compound; space group; theory; minimum vertical separation between the two lowest conduction bands near the CBM (HSE06, up to 5 eV) [eV]
wolframite InTaO4; -; HSE06; 0.13
GaAl7N8; Cm; HSE06; 0.91